compound; symmetry; case; theory; total energy with respect to the P3m1 configuration with 23% unlike-atom pairs [meV atom⁻¹]
trigonal Nb2S2SeTe; P3m1; 31% unlike-species pairs, P3m1 ordering; PBE+D3(BJ); -12.14